Simulation summary

According to r²SCAN, Au₃Ag₂Sn₃ (P6₃/mcm) has a mean atomic volume of 21.6 Å³ per atom.
At the HSE06 level, FrRb₂TaTe₄ (I4̄2m) shows a mean atomic volume of 47.1 Å³ per atom.